First-principles data

compound  case  theory  remark  calculated mean position of the lowest majority-spin V d level in the band gap above the VBM [eV]  calculated bottom of the lowest majority-spin V d level in the gap (above the valence band edge) [eV]  calculated top of the lowest in-gap V d level in the majority-spin channel, above the VBM [eV]  filling of the lowest majority-spin V d level in the gap [%]  share on V of the lowest majority-spin V d level in the gap [%]
V-doped β-Ga₂O₃ (C2/m, 1.67% of Ga sites substituted, 6.3×10²⁰ cm⁻³)  ordered neutral dopants, site CN = 6 (O neighbors), undoped-host lattice (r2SCAN), w/o SOC  DFT (r2SCAN)  not checked against measurements  2.01  2.01  2.01  100  87